Calculated properties

Within r²SCAN, Y₃FePt₁₂ in P4/mmm, no. 123 is found to have a Fermi-level density of states of 0.65 per eV per atom.
HfZrBiP in P6̄m2, no. 187 was studied in r²SCAN, where its Fermi-level density of states equals 0.25 per eV per atom.
Within r²SCAN, RuRhPt₂ in Cm, no. 8 is found to have a Fermi-level density of states of 1.03 per eV per atom.
Within r2SCAN+rVV10, Na3Pa2ZrTe6 in C2/m is found to have a Fermi-level density of states of 0.51 per eV per atom.
Within r²SCAN, Ti₂Rh₅P in Pbam, no. 55 is found to have a Fermi-level density of states of 0.10 per eV per atom.
TaNb₂Ru₅ in Pbam, no. 55 was studied in r²SCAN, where its Fermi-level density of states equals 0.36 per eV per atom.
Mo₃Al₂GeSi₃ in C2, no. 5 was studied in r²SCAN, where its Fermi-level density of states equals 0.52 per eV per atom.
Ti₆AlC₄ in Cmcm, no. 63 was studied in r²SCAN, where its Fermi-level density of states equals 0.41 per eV per atom.
Within r²SCAN, YbMgGa₄ in P6̄m2, no. 187 is found to have a Fermi-level density of states of 0.22 per eV per atom.
Ti3Cu2Zn3 in Immm was studied in r²SCAN, where its Fermi-level density of states equals 0.55 per eV per atom.
Within r²SCAN, Sr2Ag6Sn in P-3m1 is found to have a Fermi-level density of states of 0.40 per eV per atom.
Hf₂FePd₉ in P4/mmm, no. 123 was studied in r²SCAN, where its Fermi-level density of states equals 0.15 per eV per atom.
Within r²SCAN, Hf₄Co₅Zn in P4/mmm, no. 123 is found to have a Fermi-level density of states of 0.48 per eV per atom.
Within r²SCAN, La₂IrPdAg in P4/nmm, no. 129 is found to have a Fermi-level density of states of 0.33 per eV per atom.
La₂PdGe in P2₁/m, no. 11 was studied in r²SCAN, where its Fermi-level density of states equals 0.37 per eV per atom.
MnPt₂Cu in P4/mmm, no. 123 was studied in r²SCAN, where its Fermi-level density of states equals 0.36 per eV per atom.